{"formula": "ordered Sn0.25Ge0.75Te", "sg": "R3m", "xc": "r2SCAN+rVV10", "elastic constant (C11) [GPa]": 87.1, "elastic constant (C12) [GPa]": 18.5, "elastic constant (C13) [GPa]": 21.9, "elastic constant (C33) [GPa]": 36.0, "elastic constant (C44) [GPa]": 31.6, "elastic constant (C14) [GPa]": 19.5}
{"formula": "BaCuAs2O7", "sg": "P21/c", "xc": "r2SCAN meta-GGA", "elastic constant (C44) [GPa]": 39.3, "elastic constant (C55) [GPa]": 36.7, "elastic constant (C66) [GPa]": 35.4, "elastic constant (C15) [GPa]": -14.4, "elastic constant (C25) [GPa]": -5.1, "elastic constant (C35) [GPa]": -2.7}
{"formula": "CuRh(SO4)2", "sg": "C2/m", "xc": "r2SCAN meta-GGA", "elastic constant (C44) [GPa]": 14.9, "elastic constant (C55) [GPa]": 44.3, "elastic constant (C66) [GPa]": 31.3, "elastic constant (C15) [GPa]": 17.7, "elastic constant (C25) [GPa]": 25.5, "elastic constant (C35) [GPa]": 29.7}
{"formula": "ordered InTe0.5S2.5", "sg": "P1", "xc": "r2SCAN+rVV10", "elastic constant (C45) [GPa]": -1.3, "elastic constant (C46) [GPa]": -3.6, "elastic constant (C56) [GPa]": 0.2}
{"formula": "orthorhombic germanium(II) sulfide", "xc": "r2SCAN+rVV10", "elastic constant (C11) [GPa]": 48.9, "elastic constant (C12) [GPa]": 15.8, "elastic constant (C13) [GPa]": 7.4, "elastic constant (C22) [GPa]": 102, "elastic constant (C23) [GPa]": 38.9, "elastic constant (C33) [GPa]": 42.7}
{"formula": "Al3BC", "sg": "P6_3/mmc", "xc": "r2SCAN meta-GGA", "elastic constant (C11) [GPa]": 347, "elastic constant (C12) [GPa]": 62.2, "elastic constant (C13) [GPa]": 62.0, "elastic constant (C33) [GPa]": 312, "elastic constant (C44) [GPa]": 146}
{"formula": "titanium diarsenide", "sg": "Pnnm", "xc": "r2SCAN meta-GGA", "elastic constant (C44) [GPa]": 73.7, "elastic constant (C55) [GPa]": 85.7, "elastic constant (C66) [GPa]": 73.7}
{"formula": "magnesium indium fluoride (MgIn2F8)", "sg": "C2/m", "xc": "r2SCAN meta-GGA", "elastic constant (C11) [GPa]": 240, "elastic constant (C12) [GPa]": 48.8, "elastic constant (C13) [GPa]": 78.9, "elastic constant (C22) [GPa]": 202, "elastic constant (C23) [GPa]": 36.7, "elastic constant (C33) [GPa]": 78.0}